Simulation summary

amorphous hydrogenated silicon nitride (SiN:H) with 20 atomic percent hydrogen (simulation cell Si44N62H26), reaction Si-H + H2 → Si-H + H2 of one molecule with one Si-H bond, at one 1.47 Å bond picked as typical, with the attacked Si bonded to 1 H and 3 N, and the leaving H to 1 Si, at the transition state
functional: r²SCAN+rVV10
remark: the glass is a bond-switching model; other bonds change too
Bader effective charge of the Si being attacked: 3.01 e
Bader charge q(H) of the leaving atom: -0.45 e
atoms-in-molecules (AIM) net charge of the molecule's attacking hydrogen: -0.43 e
Bader charge of the transferred hydrogen: 0.10 e

amorphous silicon oxycarbide with 9% C and no H (modelled as Si42C10O64), reaction Si-O + H2 → Si-H + H-O of one molecule with one Si-O bond, at one 1.7 Å bond picked for a low transition state, with the attacked Si bonded to 3 O and 1 C, and the leaving O to 2 Si at an angle of 125° to the bond, before the molecule comes
functional: r²SCAN+rVV10
remark: the glass is a bond-switching model
Bader effective charge of the Si being attacked: 3.09 e
Bader charge q(O) of the leaving atom: -1.61 e

amorphous SiO2 with one OH group to six Si (modelled as Si36O75H6), reaction Si-OH + HF → Si-F + H2O of one molecule with one Si-OH bond, at one 1.62 Å bond picked for a low transition state, with the attacked Si bonded to 4 O, and the leaving O to 1 H and 1 Si at an angle of 122° to the bond, in the product
functional: r²SCAN+rVV10
remark: the glass is a bond-switching model
Bader effective charge of the Si being attacked: 3.28 e
atoms-in-molecules (AIM) net charge of the molecule's fluorine: -0.85 e

hydrogenated amorphous silicon carbonitride (SiCN:H) with 39% H (modelled as Si36N22C28H54), reaction Si-CH3 + H2O → Si-OH + CH4 of one molecule with one Si-CH3 bond, at one 1.87 Å bond picked for a low transition state, with the attacked Si bonded to 2 N and 2 C, and the leaving C to 3 H and 1 Si at angles of 109°, 110° and 114° to the bond, at the transition state
functional: r²SCAN+rVV10
remark: the glass is a bond-switching model
Bader effective charge of the Si being attacked: 2.89 e
Bader charge q(C) of the leaving atom: -0.60 e
atoms-in-molecules (AIM) net charge of the molecule's oxygen: -1.36 e
Bader charge of the transferred hydrogen: 0.60 e